DFT results

## Zr5Pb3 (space group P63/mcm, #193), scandium incorporated on the zirconium sublattice (Sc(Zr)) (8-fold site), 1 in every 20 substituted
r2SCAN+SOC results
remark: doubtful: it includes the strain energy of another functional's geometry
ΔE_sub: -0.20 eV